Mo(110), with half a layer of O in threefold hollows (2×1), Mo atom (bonded to 6 C) of intact adsorbed Mo(CO)6, coverage 0.89 per nm² by r2SCAN ΔSCF on r2SCAN+rVV10 geometries (remark: its lab check passed, but had no case like this; at best metastable, as a reacted form is lower; less sure for a transition metal in a compound) => Mo 3d5/2 core-level binding energy (CLBE, Fermi-level reference, aligned to one measured peak) 227.92 eV, molybdenum 3d5/2 core-electron binding energy shift (ΔCEBE) from the same level in the substrate 0.03 eV, Mo 3d5/2 initial-state shift vs. the substrate line -0.79 eV, final-state (screening) contribution to the Mo 3d5/2 binding energy shift from the substrate line 0.82 eV
(2×2)-O_hcp/Ru(0001) at θ_O = 0.25, Mo atom (bonded to O and 4 Cl, and to O of the surface) of intact adsorbed MoOCl4, surface coverage 0.99 nm⁻² by PBEsol ΔSCF on r2SCAN+rVV10 geometries (remark: its lab check passed, but had no case like this; its calibration, in a metal, may not carry over; at best metastable, as a reacted form is lower; less sure for a transition metal in a compound) => Mo 3d5/2 core-level binding energy (CLBE, Fermi-level reference, aligned to one measured peak) 229.49 eV
monoclinic-phase HfO2(010) capacitor with Mo(110) electrodes and 5.6 excess O atoms per nm², Mo atom (bonded to 3 O at 2.05 to 2.25 Å and 7 Mo at 2.60 to 3.19 Å; in the electrode's outer plane) in a stack by r2SCAN ΔSCF (remark: atoms' shifts narrowly missed their lab check; one small model of the interface) => Mo 3d5/2 core-electron binding energy (CEBE) from the Fermi level, with one-line calibration to experiment 228.54 eV, ΔEB(Mo 3d) relative to the mean line inside the electrode 0.41 eV
bare (110) face of RuAl, Mo atom (in Cl3MoO; bonded to O and 3 Cl, and to 2 Ru of the surface) of reacted MoOCl4 (split into Cl3MoO (on Al and Ru) and Cl (on Al and Ru)), surface coverage 1.00 nm⁻² by PBEsol ΔSCF on r2SCAN+rVV10 geometries (remark: its lab check passed, but had no case like this; its calibration, in a metal, may not carry over; other products may be lower; less sure for a transition metal in a compound) => Mo 3d5/2 core-level binding energy (CLBE, Fermi-level reference, aligned to one measured peak) 229.10 eV
Mo(110)/a-SiO2/Mo(110) (+1.8 O/nm²), Mo atom (bonded to 1 O at 1.95 Å and 10 Mo at 2.62 to 3.25 Å; in the electrode's outer plane) in a stack by LAK ΔSCF on r2SCAN geometries (remark: atoms' shifts narrowly missed their lab check; one small model of the interface; the stack has a lower, rebuilt form) => Mo 3d5/2 core-electron binding energy (CEBE) from the Fermi level, with one-line calibration to experiment 228.32 eV, ΔEB(Mo 3d) relative to the mean line inside the electrode 0.20 eV
GaAs(110) with one OH on each surface Ga atom and one H on each surface As atom, Mo atom (in ClMoO2; bonded to 2 O and Cl, and to O of the surface) of the adsorbed product of the step O-H* + MoO2Cl2 → O-MoO2Cl* + HCl, surface coverage 0.74 nm⁻² by PBEsol ΔSCF on r2SCAN+rVV10 geometries (remark: its lab check passed, but had no case like this; the surface is metastable, as it has a lower form; its calibration, in a metal, may not carry over; the product may have lower forms; less sure, as electrons probably drifted into a level that the hole pulls down; functionals disagree widely; less sure for a transition metal in a compound) => Mo 3d5/2 core-electron binding energy (CEBE) from the adsorbate-free substrate's vacuum level on a scale anchored to one measured line 236.33 eV
bare (10-10) face of AlN, Mo atom (in ClMoO2; bonded to 2 O and Cl, and to 2 N of the surface) of reacted MoO2Cl2 (split into ClMoO2 (on Al and N) and Cl (on Al)), surface coverage 1.08 nm⁻² by r2SCAN ΔSCF on r2SCAN+rVV10 geometries (remark: its lab check passed, but had no case like this; its calibration, in a metal, may not carry over; other products may be lower; less sure, as electrons probably drifted into a level that the hole pulls down; functionals disagree widely; less sure for a transition metal in a compound) => Mo 3d5/2 core-electron binding energy (CEBE) from the adsorbate-free substrate's vacuum level on a scale anchored to one measured line 236.26 eV
hydroxylated (-111) surface of monoclinic HfO2 with 2.3 terminal and 2.3 bridging OH groups per nm², Mo atom (in ClMoO2; bonded to 2 O and Cl, and to 2 O of the surface) of the adsorbed product of the step O-H* + MoO2Cl2 → O-MoO2Cl* + HCl, surface coverage 0.76 nm⁻² by r2SCAN ΔSCF on r2SCAN+rVV10 geometries (remark: its lab check passed, but had no case like this; its calibration, in a metal, may not carry over; the product may have lower forms; less sure, as electrons probably drifted into a level that the hole pulls down; functionals disagree widely; less sure for a transition metal in a compound) => Mo 3d5/2 core-electron binding energy (CEBE) from the adsorbate-free substrate's vacuum level on a scale anchored to one measured line 237.81 eV
bare W(110) slab, Mo atom (bonded to 5 Cl, and to 2 W of the surface) of intact adsorbed MoCl5, surface coverage 0.88 nm⁻² by r2SCAN ΔSCF on r2SCAN+rVV10 geometries (remark: its lab check passed, but had no case like this; may be in another magnetic state; its calibration, in a metal, may not carry over; at best metastable, as a reacted form is lower; less sure for a transition metal in a compound) => Mo 3d5/2 core-level binding energy (CLBE, Fermi-level reference, aligned to one measured peak) 227.90 eV
(2×1)-reconstructed Si(100) surface with each dimer atom capped by one H, Mo atom (in Cl2HMoO; bonded to O, H and 2 Cl, and to Si of the surface) of reacted MoO2Cl2 (split into Cl2HMoO (with H from the slab, on Si) and O (on Si)), surface coverage 0.85 nm⁻² by HSE06 ΔSCF on r2SCAN+rVV10 geometries (remark: its lab check passed, but had no case like this; its calibration, in a metal, may not carry over; other products may be lower; less sure, as electrons probably drifted into a level that the hole pulls down; functionals disagree widely; less sure for a transition metal in a compound) => Mo 3d5/2 core-electron binding energy (CEBE) from the adsorbate-free substrate's vacuum level on a scale anchored to one measured line 235.47 eV
α-cristobalite SiO2(101) surface with 4.9 single silanol groups per nm², Mo atom (in Cl2H2MoO2; bonded to 2 O and 2 Cl, and to O of the surface) of the adsorbed product of the step O-MoCl3(OH)* + H2O → O-MoCl2(OH)2* + HCl (earlier: MoCl5 binds at O-H and loses Cl as HCl, then H2O replaces the grafted group's Cl with OH, releasing HCl), surface coverage 0.61 nm⁻² by r2SCAN ΔSCF on r2SCAN+rVV10 geometries (remark: its lab check passed, but had no case like this; its calibration, in a metal, may not carry over; the product may have lower forms; about the mean of a spin-split line; functionals disagree widely; less sure for a transition metal in a compound) => Mo 3d5/2 core-electron binding energy (CEBE) from the adsorbate-free substrate's vacuum level on a scale anchored to one measured line 238.48 eV
bare Al(111) slab, Mo atom (in Cl4Mo; bonded to 4 Cl, and to 4 Al of the surface) of the adsorbed product of the step MoCl5 → MoCl4* + Cl*, surface coverage 0.91 nm⁻² by PBEsol ΔSCF on r2SCAN+rVV10 geometries (remark: its lab check passed, but had no case like this; its calibration, in a metal, may not carry over; the product may have lower forms; about the mean of a spin-split line; less sure for a transition metal in a compound) => Mo 3d5/2 core-level binding energy (CLBE, Fermi-level reference, aligned to one measured peak) 227.73 eV
gaseous molybdenum hexafluoride (MoF6), Mo atom (bonded to 6 F), isolated molecule by RPBE ΔSCF on r2SCAN+rVV10 geometries (remark: its lab check passed, but lacked some of these elements; its calibration, in a metal, may not carry over; functionals disagree widely; less sure for a transition metal in a compound) => vacuum-referenced Mo 3d5/2 core-level binding energy calibrated against one experimental peak 242.92 eV